Calculated properties

- a-InGaZnO4 (low density, 5.53 g/cc), In atom (bonded to 6 O at 2.08 to 2.55 Å), defect-free, quenched sample 8: r2SCAN with semicore states (remark: such values missed their lab check, which had only other elements; a learned potential made the glass) quadrupole coupling C_Q of ¹¹⁵In -199 MHz